First-principles data

With r2SCAN, we obtain for YNbSn in P4/nmm an unscreened Drude plasma energy of 3.38 eV, a minimum Drude plasma frequency over polarization directions of 2.17 eV, a first (lowest) plasmon energy of 15.15 eV, a solar energy absorption of an opaque layer of 48 %, a VLT (10 nm film) of 21 % and a hyperbolic bandwidth of 0.00 eV.

Calculations on Rb₂CrI₆ in #225 with r2SCAN+U+rVV10 yield a DOS at the Fermi level (SOC included) of 0.86 per eV per atom.

Calculations on La₈As₃PS₄ in #166 with r2SCAN+rVV10 yield a DOS at E_F of 0.38 per eV per atom.

With r2SCAN, we obtain for Hf2Rh3Zn2 in C2/m a plasma frequency of 4.03 eV, a root-mean-square Fermi velocity of 5.32 ×10⁵ m/s, a bulk resistivity × electron mean free path of 17.4 ×10⁻¹⁶ Ω m², a minimum plasma frequency of 3.96 eV, a maximum plasma frequency of 4.17 eV and a product of bulk resistivity and mean free path (ρ_0λ) along the optimal axis of 16.1 ×10⁻¹⁶ Ω m².

Calculations on K3LiMn2Br9 in P-3m1 with r2SCAN+U+rVV10 yield a mean atomic volume of 28.6 Å3/atom.

Calculations on Hf₄InSnB₂ in #187 with r2SCAN yield a ρλ along the worst axis of 85.3 ×10⁻¹⁶ Ω m².

Calculations on Hf₂ZnIn in #123 with r2SCAN yield a B_0 of 111 GPa.

Calculations on SrNiCuSi in #164 with r2SCAN yield an avg. Bader charge (Sr) of 1.35 e, an avg. Bader charge (Ni) of -0.59 e, an avg. Bader charge (Cu) of -0.41 e and an avg. Bader charge (Si) of -0.34 e.

Calculations on Bi₃NiMn₂O₉ in #15 with r2SCAN+U yield an average atomic basin volume of bismuth from Bader analysis of 16.8 Å3, an average atomic basin volume of nickel from Bader analysis of 8.2 Å3, an average atomic basin volume of manganese from Bader analysis of 7.1 Å3 and an average atomic basin volume of oxygen from Bader analysis of 11.5 Å3.

Calculations on GaTeSe₂ in #1 with r2SCAN+rVV10 yield an occupied Te 5p band centre relative to the VBM of -2.37 eV, a number of 4p electrons per selenium atom in filled states of 4.4 and an occupied Se 4p band centre relative to the VBM of -2.77 eV.

With r2SCAN+rVV10, we obtain for C₂H₈CdCl₃N in #14 a number of 2p electrons per nitrogen atom in filled states of 3.5, an occupied N 2p band centre relative to the VBM of -6.87 eV, a number of 1s electrons per hydrogen atom in filled states of 0.6, an occupied H 1s band centre relative to the VBM of -5.01 eV, a number of 4d electrons per cadmium atom in filled states of 10 and an occupied Cd 4d band centre relative to the VBM of -6.38 eV.

Calculations on Y₈AuGe₅ in #82 with r2SCAN yield a number of 4d electrons per yttrium atom in filled states of 2.0, a normalized first moment of the occupied Y 4d projected density of states about E_F of -2.07 eV, a number of 5d electrons per gold atom in filled states of 9.5, a normalized first moment of the occupied Au 5d projected density of states about E_F of -5.13 eV, a number of 4s electrons per germanium atom in filled states of 1.4 and a normalized first moment of the occupied Ge 4s projected density of states about E_F of -8.20 eV.